Br_Cl in AuBa2O2Cl [R-3m, No. 166] (1 in 7) was studied in r2SCAN, where its length of lattice vector a equals 4.321 Å, its unit-cell edge length c equals 29.13 Å, its mean dopant-site bond length (CN = 12) equals 3.597 Å and its change in cell volume per atom equals 0.634 %.
W3Mo5 [P4mm] was studied in r2SCAN, where its length of lattice vector a equals 4.466 Å and its unit-cell edge length c equals 6.314 Å.
Within r2SCAN, RhSc3 [Pnma, No. 62] is found to have a length of lattice vector a of 6.639 Å, a lattice parameter b of 8.469 Å, a unit-cell edge length c of 6.069 Å, a volumetric mass density of 4.629 g cm⁻³, a nearest-neighbor distance averaged over all atoms of 2.611 Å and a separation of the closest pair of atoms of 2.578 Å.
Within r2SCAN, Zr3NbAl12 [P4mm] is found to have a length of lattice vector a of 3.972 Å and a unit-cell edge length c of 17.08 Å.
sodium calcium pyrophosphate (Na2CaP2O7) [P-1, No. 2] was studied in HSE06, where its length of lattice vector a equals 5.417 Å, its lattice parameter b equals 7.160 Å and its unit-cell edge length c equals 8.894 Å.
Within r2SCAN, Sn2HfBa3O9 [P-3m1, No. 164] is found to have a length of lattice vector a of 5.862 Å and a unit-cell edge length c of 7.181 Å.
Within PBEsol, Se_Te in MnPd2Te4 [I41/amd, No. 141] (1 in 16) is found to have a length of lattice vector a of 7.799 Å, a unit-cell edge length c of 11.02 Å, a mean dopant-site bond length (CN = 4) of 2.536 Å and a change in cell volume per atom of -1.189 %.
When TiC (P63/mmc) is measured, a = 3.06 Å (hexagonal martensite, deformation-induced martensite). When TiC (face centered cubic, Fm-3m) is measured, the density is 4.92 g/cm³. Within r2SCAN, titanium carbide (TiC) [P63/mmc, No. 194] is found to have a length of lattice vector a of 3.045 Å, a unit-cell edge length c of 5.362 Å, a volumetric mass density of 4.619 g cm⁻³, a nearest-neighbor distance averaged over all atoms of 2.211 Å and a mean separation ⟨d⟩ between titanium and its 6 closest neighbors of 2.211 Å.
Within r2SCAN, O_N in PtCr3N [R-3m, No. 166] (1 in 7) is found to have a length of lattice vector a of 5.546 Å, a unit-cell edge length c of 6.796 Å and a mean dopant-site bond length (CN = 6) of 1.997 Å.
Within r2SCAN, LaRh2Si2 [I4/mmm] is found to have a length of lattice vector a of 4.125 Å, a unit-cell edge length c of 10.34 Å, a volumetric mass density of 7.568 g cm⁻³, a nearest-neighbor distance averaged over all atoms of 2.569 Å and a separation of the closest pair of atoms of 2.409 Å.
AsP [P21/m, No. 11] was studied in r²SCAN+D3(BJ), where its length of lattice vector a equals 4.506 Å, its lattice parameter b equals 3.418 Å, its unit-cell edge length c equals 5.941 Å, its volumetric mass density equals 3.843 g cm⁻³, its nearest-neighbor distance averaged over all atoms equals 2.321 Å and its conventional-cell β equals 90.62 °.
Within r2SCAN, VTi [P4/nmm, No. 129] is found to have a length of lattice vector a of 3.065 Å and a unit-cell edge length c of 6.496 Å.